Computed values

At the r²SCAN-D4//ωB97X-D3(BJ) level, gaseous IrOF4 (name: tetrafluorooxoiridium) shows an electronic energy of the quartet relative to the doublet of 0.02 eV.
According to r²SCAN on r²SCAN+rVV10 geometries, a surface Hf atom (bonded to 6 O, and to N of the adsorbate; 1.8 Å below the adsorbate-free surface's top heavy atom; one of 2 alike) beside reacted Zr(NMe2)4 (split into C6H18N3Zr (on Hf and O) and C2H7N (with H from the slab, with no bond to the surface)) on hydroxylated monoclinic HfO2(-111) surface (2.3 terminal OH/nm², 2.3 bridging OH/nm²) (adsorption density 0.76 nm⁻²) (remark: other products may be lower) has a Hf Bader charge (ground state) of 2.64 e, a q_Bader(Hf) with the core hole (hole charge included) of 2.76 e and a spread of the Hf 4f7/2 initial-state shifts across like atoms (highest minus lowest) of 0.09 eV.
At the r2SCAN level, an O atom (bonded to 2 In and 1 Ga at 1.88 to 2.19 Å) in amorphous InGaZnO_x (In/Ga/Zn molar ratio 2/2/1) (no defects, quench #6) (remark: such values missed their lab check; a learned potential made the glass) shows a NQCC C_Q for ¹⁷O of 4.74 MHz and an electric field gradient asymmetry parameter of 0.60.
At the HSE06 ΔSCF level, a Si atom (bonded to 1 Cl at 2.08 Å and 3 Si at 2.35 to 2.40 Å; bonded to the added Cl; 0.7 Å into the Si from the interface) at a Si dangling bond (backed by three Si) with added Cl (charge 0; 0.3 Å into the amorphous HfO2 from the interface) in a stack of HfO2/Si(001) (remark: atoms' shifts narrowly missed their lab check; one small model of the interface; the frozen core made Si's shifts 12% too large in test molecules) shows a Si 2p binding energy shift with respect to the same atom without the defect of 0.82 eV.
At the ωB97M-V//ωB97X-D3(BJ) level, gaseous Rh(acac)(C2H4)⁺ (cation of: (acetylacetonato)(ethylene)rhodium) shows a ground-state multiplicity of 2.
According to optB88-vdW//rev-vdW-DF2, the reaction MoO(PhEt)* → MoO* + PhEt* on Mo(321) (PhEt: ethylbenzene) (remark: this method puts whole depositions too far uphill) has a reaction energy E_rxn, non-interacting separate adsorbates of 0.05 eV.
According to B2GP-PLYP-D3(BJ)//ωB97X-D3(BJ), the V⁺ + S⁻ ion-pair channel in gas-phase electron–VS collisions (remark: not checked against measurements) has a thermodynamic threshold energy at 0 K of 8.80 eV.
At the HSE06 on r²SCAN geometries level, SnO2 (P42/mnm) with Ce on 6.25% of the Sn sites (1.7×10²¹ cm⁻³) (periodic array of neutral dopants, at the undoped r2SCAN lattice, no spin-orbit coupling) (remark: not checked against measurements) shows a mean energy of the Ce f level in the conduction band (above the valence band edge) of 4.45 eV, a bottom of the Ce f level in the conduction band (above the valence band edge) of 4.21 eV, a top of the Ce f level in the conduction band (above the valence band edge) of 4.79 eV, a filling of the Ce f level in the conduction band of 0.0 % and a share on Ce of the Ce f level in the conduction band of 91 %.
At the LC-ωPBE-D3(BJ)/SMD//B3LYP-D4 level, the aqueous cleavage of the Si-O bond of Si(OSiH3)2(CH3)-OSiH3 (a cluster model of a low-k organosilicate) by acetic acid (3 further explicit waters, etchant at 1 mol/L, direct path with no adduct) (remark: this method missed its lab check) shows a reactant-complex free energy at 25 °C, referenced to the free reactants of 31.1 kJ/mol, a Gibbs energy at 25 °C of the activated complex (forming Si···O, breaking Si···O, transfer of 4 H) minus that of the isolated reactants of 93.8 kJ/mol and a ΔG of the product complex vs. separated reactants (25 °C) of 54.2 kJ/mol.
According to HSE06, interstitial H in amorphous In-Ga-Zn-O with an In:Ga:Zn atomic ratio of 5:1:6 (remark: a learned potential made the glass; not checked against measurements; the RPA puts such levels lower in energy) has a std. dev. among sites of the +1/-1 transition energy level (only hydride sites kept for q = -1) of 0.16 eV.
According to RPBE//rev-vdW-DF2, SiH3Br adspecies on the Si termination of C54 TiSi2(111) (remark: the same calculation in rev-vdW-DF2 missed its lab check; a pose with a barely broken bond is lower; some starts fell apart, so it may be short-lived) has an E_ads (negative if bound) of 0.15 eV and a formation energy taking SiH4(g), HBr(g) and H2(g) as reference states of -0.53 eV.
At the r2SCAN level, a Ga atom (bonded to 4 O; 3.58 Å from the defect) at interstitial H (charge +1; as a hydroxyl; nearest metals Zn at 2.5 Å, Zn at 2.5 Å, In at 2.6 Å, Zn at 2.7 Å and Ga at 3.1 Å) in InGaZnO4 in the amorphous state (remark: such values missed their lab check; a learned potential made the glass; includes a lasting rearrangement of the glass) shows a ⁷¹Ga quadrupole coupling C_Q (eQV_zz/h) of 16.5 MHz and an electric field gradient asymmetry parameter of 0.60.
At the r²SCAN+rVV10 level, one CH4 molecule in low-density amorphous SiO2 (solute at rest in its lowest-energy site in one amorphous cell, centred 3.5 Å from the nearest atom of the solute-free host, minimum solute–host separation r(H–O) = 2.76 Å) (remark: the glass is a bond-switching model) shows a highest harmonic eigenfrequency of the guest with the glass immobilised of 3140 cm-1, a 2nd highest guest harmonic frequency in the frozen-host approximation of 3130 cm-1, a harmonic wavenumber ν̃ of the 3rd highest guest mode in a rigid glass matrix of 3120 cm-1, a 4th largest harmonic wavenumber of the guest species with the host immobilized of 3010 cm-1, a 5th largest harmonic wavenumber of the guest species with the host immobilized of 1540 cm-1 and a 6th largest harmonic wavenumber of the guest species with the host immobilized of 1540 cm-1.
According to BEEF-vdW on rev-vdW-DF2 geometries, an ordered monolayer of the carboxylic acid C9H18O2 (R-COOH → RCOO* + ½ H2, R = octyl) on clean Ru(0001) single-crystal surface (molecular coverage 5.29 nm⁻², 1 per periodic cell) (remark: not checked against measurements) has a reaction energy per molecule relative to the uncoated surface and gas-phase molecules (negative = favorable) of -1.42 eV and a work function of the unfunctionalized surface of 5.23 eV.
At the r2SCAN level, a Ga atom (bonded to 4 O at 1.82 to 1.90 Å) (the lower in coupling of 2 such) in amorphous InGaZnO_x (In/Ga/Zn molar ratio 4/2/3) (no defects, quench #5) (remark: such values missed their lab check; a learned potential made the glass; the sign means little, as η is near 1) shows a ⁷¹Ga quadrupole coupling C_Q (eQV_zz/h) of -15.8 MHz and an electric field gradient asymmetry parameter of 0.94.
At the rev-vdW-DF2 with HSE06 band edges level, Zr replacing Ge in orthorhombic germanium selenide (μi = μi(pure element) for every species) (remark: not checked against measurements) shows a formation energy for EF in the middle of the band gap of -1.20 eV and a most stable charge state with the Fermi level at midgap of 2 e.
According to r²SCAN+rVV10, one H2O molecule in Si4O5N2 in the amorphous state (most favorable site in one cell, center to nearest glass atom 2.26 Å before insertion, shortest contact after insertion 2.05 Å for H–O) (remark: not checked against measurements; a learned potential made the glass; for the intact gas, which may also react with the glass) has a dissolution energy (referenced to the free gas, negative if favorable) of -0.81 eV and a ΔZPE of dissolution of 0.13 eV.
According to LDA on rescaled PBEsol geometries, the (501) surface of Ir (Fm-3m) (unreconstructed, vicinal to (100)) (remark: not checked against measurements) has a WF of 5.64 eV. Measurements on Ir (fcc, Fm-3m) find a work function of 5.27 eV.
According to PBE0-D3(BJ)//ωB97X-D3(BJ), gaseous Re(OH) (name: hydroxorhenium) (remark: not checked against measurements) has a vertical ionisation energy (VIE) of 7.63 eV, an adiabatic ionization energy of 7.57 eV, a vertical electron affinity of 0.58 eV, an adiabatic electron affinity EA_ad of 0.72 eV and an anion VDE of 1.10 eV.
According to PBEsol, Cl replacing C in cubic tantalum carbide (remark: not checked against measurements) has a ΔE^f (hydrostatic, ΔV/V0 = -1.5%) of 356 meV, a ΔE^f (hydrostatic, ΔV/V0 = +1.5%) of -355 meV, a formation energy shift under -2% in-plane biaxial strain on (001) of 814 meV, a formation energy shift under +2% in-plane biaxial strain on (001) of -772 meV, a formation energy change ΔE_form (uniaxial stress ∥ [100], -1% strain) of 176 meV and a formation energy change ΔE_form (uniaxial stress ∥ [100], +1% strain) of -168 meV.
According to PBEsol, cleavage fracture on a (110) plane decorated with Ni_Fe substitutional defects in iron (Fe) (Im-3m) (Ni coverage 4.55 atoms nm⁻² or 1 per 4 primitive 1×1 cells, no net cell charge, cleavage through a 1.97 Å interlayer gap) (remark: this method missed its lab check) has a change in relaxed ideal work of fracture per Ni atom (energy at the new surface minus that in the bulk, negative if embrittling) of -0.59 eV and a relative change in relaxed work of separation with respect to the pure crystal of -7.3 %.
At the CCSD(T)//ωB97X-D3(BJ) level, the reaction SiClBr2(g) + e⁻ → SiBr2⁻(g) + Cl(g) (remark: not checked against measurements) shows a thermodynamic threshold energy at 0 K of 1.35 eV.
According to transition-state theory on HSE06-D3(BJ)//r²SCAN+rVV10 with a ωB97M-V cluster correction, the reaction PH3(g) → PH2* + H* (dissociative adsorption) at the two atoms of the upper terrace's last dimer (bare Si and bare Si) on otherwise H-passivated Si(001)-2×1 surface with rebonded SB steps (surface supercell of 4.73 nm²) (remark: r2SCAN+rVV10 missed its lab check on barriers) has a log10 of the rate constant in s⁻¹ from the adsorbed state at 800 °C of 9.3 and a log10 of the rate constant in s⁻¹ from the adsorbed state at 1000 °C of 9.8.
According to r²SCAN+rVV10, the Si0.5Ge0.5(100)-(2×1):H surface (one H on each dimer atom) with 0.8 O per nm² then adsorbed (cell area 1.23 nm²) (remark: a rebuilt layer, which a real surface needn't reach; one random arrangement of the alloy; this method missed its lab check on level shifts) has an Ev of the slab's upper half relative to E_vac of -5.12 eV and a lowest unoccupied eigenvalue of the upper half of the slab, aligned to the vacuum level of -3.53 eV.
At the r2SCAN level, polar orthorhombic Hf0.5Zr0.5O2 (space group 29) with cation-site Mg at 3.12% and compensating O vacancies on 1.56% of the O sublattice (unstressed, one Zr16Hf15MgO63 SQS, +P to −P along the lowest unconstrained path located, 32 f.u. switched) (remark: not checked against measurements; its saddle is one of uniform reversal) shows a polarisation switching barrier of 45.8 meV per formula unit.
According to HSE06 on r²SCAN+rVV10 geometries, brookite TiO2 with 2 Zn for Ti and 2 O vacancies in 8 formula units (most favorable arrangement found, P21 symmetry, no external stress) (remark: not checked against measurements; the brookite cell's phonons weren't tested) has a calculated VBM–CBM gap of 4.31 eV.
According to r2SCAN, an O atom (bonded to 1 In, 2 Ga and 1 Zn; 3.07 Å from the defect) at interstitial H (charge -1; as a hydroxyl; nearest metals Ga at 2.4 Å, In at 2.6 Å, Zn at 2.7 Å, In at 2.7 Å and In at 2.9 Å) in amorphous InGaZnO_x (In/Ga/Zn molar ratio 3/1/2) (remark: such values missed their lab check; a learned potential made the glass; metals trap two of the electrons, and in HSE06 such forms are almost never as stable as charge +1; includes a lasting rearrangement of the glass) has a NQCC C_Q for ¹⁷O of 2.34 MHz and an electric field gradient asymmetry parameter of 0.61.
According to ωB97M-V//ωB97X-D3(BJ), gaseous PH(NHMe)2 (name: bis(methylamino)phosphine) (remark: not checked against measurements) has a vertical ionisation energy (VIE) of 8.71 eV and an adiabatic ionization energy of 7.69 eV.
According to DD-PBE0 on HSE06 geometries, a vacancy on the Ga sublattice in cubic gallium arsenide (charge -1, spin 1, about C3v symmetry, nucleus: As with 4 Ga at 2.45 to 2.48 Å, 4.13 Å from the atom with the most spin, mean of 6 alike) (remark: probably depends on the cell's size; the isotropic part lacks core polarization) has a ⁷⁵As isotropic hfcc of 6.21 MHz and an axial hyperfine interaction parameter b for ⁷⁵As (where A∥ = a + 2b) of 8.44 MHz.
At the ωB97M-V//ωB97X-D3(BJ) level, gaseous TiMe2 (name: dimethyltitanium) (remark: not checked against measurements) shows a vertical ionisation energy (VIE) of 6.82 eV and an adiabatic ionization energy of 6.66 eV.
At the r²SCAN+rVV10 level, an N atom (in C6H18N3Ti; bonded to 2 C and Ti, and to W of the surface; one of 2 alike) of the adsorbed product of the step Ti(NMe2)4 → Ti(NMe2)3* + NMe2* on uncovered (110) face of tungsten (adsorption density 0.88 nm⁻²) (remark: the product may have lower forms) shows a smallest bonded N–C distance of 1.47 Å, a N-C bond length (max) of 1.48 Å, a bonded N–Ti distance of 2.13 Å, a distance from adsorbate N to the bonded surface W atom of 2.20 Å and a vertical distance above the highest heavy atom of the adsorbate-free surface of 2.4 Å.
At the ωB97M(2)//PBE0-D3(BJ) level, the gas-phase reaction MoCl5(thf) → MoCl5 + THF (thf: tetrahydrofuran) (remark: this method missed its lab check) shows a BDE at 298 K of 88.8 kJ/mol.